Simulation summary

| Formula | Symmetry | Case | Method | Remark | Result |
|---|---|---|---|---|---|
| Zn2InGaO5 | P63/mmc | - | r²SCAN | - | E_form -1.8 eV/atom |
| KAg₃TiSe₄ | P-43m | - | r²SCAN+rVV10 | - | magnetic moment per atom 0.0 μ_B/atom |
| GdNi₂Hg | Pmma | - | r²SCAN | - | E_form -0.4 eV/atom |
| Mo₃Si₄ | I4/mmm | dilute Ag dopant | r²SCAN | - | enthalpy of dissolution per Ag atom 2.65 eV; solution energy of Ag at the solubility limit 2.65 eV; volume change per Ag solute atom 5.3 Å3 |
| post-perovskite MgGeO₃ | - | S interstitial (Sᵢ) | r²SCAN, against HSE06's band edges | - | donor level below the CBM 2.28 eV; depth of the defect's deepest level from the nearer band edge 2.36 eV |
| Mn₄Fe₃Al | Immm | - | r²SCAN | - | volume 13 Å^3/atom |
| MgNiAl₄(111) | Pmma | treated as non-magnetic | r²SCAN | - | surface energy σ 1.2 J/m2 |
| ReTe₈Se₇O₃₂ | P1 | - | r²SCAN | the magnetic order is undecided | magnetic moment per atom 0.0 μ_B/atom |
| AgAl₃As₂Se₂ | P-4m2 | - | DD-RSH-CAM with spin-orbit coupling | - | calculated E_g 2.4 eV |
| Pb₁₆O₁₅S | Cm | - | HSE06+D3 | - | magnetic moment per atom 0.0 μ_B/atom |
| As₈Te₃(0001) | R-3m | - | r²SCAN+D4 | - | surface energy σ 0.2 J/m2 |
| ScIr3B | Pm-3m | - | r²SCAN | - | E_form -0.7 eV/atom |
| CeNi₂Al₅ | Immm | - | r²SCAN | - | calculated E_g 0.0 eV |
| CaNb₂O₄(010) | Pbcm | - | r²SCAN | - | surface energy σ 1.4 J/m2 |
| Sc6GeS5 | C2/m | - | RPBE | - | E_ads(N) from RPBE 0.11 eV |
| Fe4AlSi3 | P4/mmm | (100) surface | BEEF-vdW, on RPBE's structures | - | ΔE_ads of H* (DFT, BEEF-vdW) -0.54 eV; ΔE_ads of S* (DFT, BEEF-vdW) -2.16 eV; BEEF-vdW adsorption energy of H relative to that of S 1.62 eV |
| brannerite-type MgV2O6 | C2/m | - | HSE | - | calculated E_g 4.2 eV |
| SmCu₄Ag(331) | F-43m | - | r²SCAN | - | surface energy σ 1.6 J/m2 |
| Ba₂SiTe₄ | P2₁/m | - | HSE06+D3 | - | calculated E_g 1.7 eV |
| CaYO(BO₃) | Pnma | (110) surface plane | r²SCAN | - | surface energy σ 0.9 J/m2 |
| ZrCrGe₂ | Pbam | - | r²SCAN | - | volume 17 Å^3/atom |
| Fe7Ge | I4/mmm | (112) surface | r²SCAN | - | WF 4.1 eV |
| ZrTa₅C₆ | C2/m | - | r²SCAN | - | modulus of elasticity in shear 223 GPa; E-modulus 543 GPa |
| ZnGeTeO6 | P312 | (11-20) surface, on: cation | r²SCAN | - | CO adsorption energy at a metal or metalloid cation site -0.46 eV |
| AgHf₄N₃ | R-3m | - | r²SCAN | - | modulus of elasticity in shear 108 GPa; E-modulus 275 GPa |
| TbBiTe3 | R3m | - | r²SCAN+rVV10 | - | E_form -1.0 eV/atom |
| Bi₄Se₅S | C2/m | - | HSE | - | calculated smallest direct band-gap energy E_g,dir 0.76 eV |
| V₅₄Be | P4/mmm | treated as non-magnetic | r²SCAN | - | ρ_calc 6.29 g/cc; E_coh per atom 4.61 eV/atom; electronic density of states at the Fermi level N(E_F) 1.399 per eV per atom |
| MoSi₃₁ | Cm | - | r²SCAN | the magnetic order is undecided | magnetic moment per atom 0.1 μ_B/atom |
| BSe | R-3m | - | r²SCAN+D4 | - | ρ_calc 4.57 g/cc; decomposition energy ΔE_d (compound minus competing phases) 12 meV per atom |
| Hf₂ZrN₄ | Cmcm | - | r²SCANh | - | volume 12 Å^3/atom |
| stannite-type CuZn₂InSe₄ | - | - | the study of doping limits (r²SCAN, against HSE06's band edges) | - | Fermi-level limit for hole doping, measured upward from the top of the valence band 0.30 eV; n-type pinning energy below the CBM 0.17 eV; lesser of the p-type doping limit above E_V and the n-type doping limit below E_C 0.17 eV |